Simulation summary

MgN₄TiZnZr (P2/m); HSE06 (remark: doubtful: the cell and its end members may not have kept one structure); mixing enthalpy with respect to P2/m Mg₂ZrTiN₄ and P2/m Zn₂ZrTiN₄: -9.790 meV per atom